Calculated properties

## gas-phase reaction B(OMe)3 + HF → BF(OMe)2 + MeOH
transition-state theory on ωB97M-V//PBE0-D3(BJ) results
remark: not checked against measurements; the barrier from the reactants' complex may be much higher
log10(k′/s⁻¹), with k′ the pseudo-first-order rate constant at 100 Pa co-reactant and 200 °C: -4.5
log10(k′/s⁻¹), with k′ the pseudo-first-order rate constant at 100 Pa co-reactant and 300 °C: -3.2
log10(k′/s⁻¹), with k′ the pseudo-first-order rate constant at 100 Pa co-reactant and 400 °C: -2.2

## gas-phase reaction NbH5 + NH3 → NbH4(NH2) + H2
transition-state theory on ωB97M-V results
remark: not checked against measurements; the reactants first form a complex; the barrier from the reactants' complex may be much higher
log10(k′/s⁻¹), with k′ the pseudo-first-order rate constant at 100 Pa co-reactant and 200 °C: 7.0
log10(k′/s⁻¹), with k′ the pseudo-first-order rate constant at 100 Pa co-reactant and 300 °C: 6.3
log10(k′/s⁻¹), with k′ the pseudo-first-order rate constant at 100 Pa co-reactant and 400 °C: 5.8

## gas-phase reaction TeF2 + H2O → TeF(OH) + HF
transition-state theory on r²SCAN-D4//PBE0-D3(BJ) results
remark: not checked against measurements; the saddle lies below the separated products; the barrier from the reactants' complex may be much higher
log10(k′/s⁻¹), with k′ the pseudo-first-order rate constant at 100 Pa co-reactant and 200 °C: 1.8
log10(k′/s⁻¹), with k′ the pseudo-first-order rate constant at 100 Pa co-reactant and 300 °C: 1.9
log10(k′/s⁻¹), with k′ the pseudo-first-order rate constant at 100 Pa co-reactant and 400 °C: 2.0

## the gas-phase reaction Ta(NEt2)5 + HF → TaF(NEt2)4 + HNEt2
transition-state theory on PBE0-D3(BJ) results
remark: not checked against measurements; the barrier from the reactants' complex may be much higher
log10(k′/s⁻¹), with k′ the pseudo-first-order rate constant at 100 Pa co-reactant and 200 °C: 2.0
log10(k′/s⁻¹), with k′ the pseudo-first-order rate constant at 100 Pa co-reactant and 300 °C: 2.1
log10(k′/s⁻¹), with k′ the pseudo-first-order rate constant at 100 Pa co-reactant and 400 °C: 2.1

## gas-phase reaction SiH3(NEt2) + HF → SiH2F(NEt2) + H2
transition-state theory on ωB97M-V//PBE0-D3(BJ) results
remark: not checked against measurements; the barrier from the reactants' complex may be much higher
log10(k′/s⁻¹), with k′ the pseudo-first-order rate constant at 100 Pa co-reactant and 200 °C: -8.4
log10(k′/s⁻¹), with k′ the pseudo-first-order rate constant at 100 Pa co-reactant and 300 °C: -6.5
log10(k′/s⁻¹), with k′ the pseudo-first-order rate constant at 100 Pa co-reactant and 400 °C: -5.2

## gas-phase reaction Cu(dmap) + H2O → Cu(OH) + Hdmap, dmap: 1-dimethylamino-2-propoxo
transition-state theory on PBE0-D3(BJ) results
remark: not checked against measurements; the saddle lies below the separated products; the reactants first form a complex; the barrier from the reactants' complex may be much higher
log10(k′/s⁻¹), with k′ the pseudo-first-order rate constant at 100 Pa co-reactant and 200 °C: 3.2
log10(k′/s⁻¹), with k′ the pseudo-first-order rate constant at 100 Pa co-reactant and 300 °C: 4.0
log10(k′/s⁻¹), with k′ the pseudo-first-order rate constant at 100 Pa co-reactant and 400 °C: 4.5

## the gas-phase reaction PdCp(allyl) + HF → Pd(allyl)F + CpH
transition-state theory on ωB97M(2)//PBE0-D3(BJ) results
remark: not checked against measurements; the saddle lies below the separated products; the barrier from the reactants' complex may be much higher
log10(k′/s⁻¹), with k′ the pseudo-first-order rate constant at 100 Pa co-reactant and 200 °C: -4.4
log10(k′/s⁻¹), with k′ the pseudo-first-order rate constant at 100 Pa co-reactant and 300 °C: -2.3
log10(k′/s⁻¹), with k′ the pseudo-first-order rate constant at 100 Pa co-reactant and 400 °C: -1.5

## gas-phase reaction RhCp(chd) + H2 → RhH(chd) + CpH, chd: 1,3-cyclohexadiene
transition-state theory on PBE0-D3(BJ) results
remark: not checked against measurements; the saddle lies below the separated products; oxidative addition wasn't searched
log10(k′/s⁻¹), with k′ the pseudo-first-order rate constant at 100 Pa co-reactant and 200 °C: -15.5
log10(k′/s⁻¹), with k′ the pseudo-first-order rate constant at 100 Pa co-reactant and 300 °C: -11.0
log10(k′/s⁻¹), with k′ the pseudo-first-order rate constant at 100 Pa co-reactant and 400 °C: -8.0